DFT results

- Y-substituted polar orthorhombic HfO2 with Y on 12.5% of cation sites and 3.12% of the O sites vacant to compensate it, (111) epitaxial film, +2% biaxial strain, alloy modeled by one Hf28Y4O62 SQS, polarization reversal of 32 formula units along the lowest path found without constraints: HSE06 on r2SCAN+rVV10 geometries computed band gap (at the transition state) 5.4 eV
- rock-salt GaN co-doped with 25 at.% Ca and 12.5 at.% Nb (cation basis), relaxed lattice parameters and positions (zero stress), one Ga30Ca12Nb6N48 SQS, no configurational averaging: HSE06 on r2SCAN+rVV10 geometries (remark: this method missed its lab check) computed band gap (counting any defect levels) 2.8 eV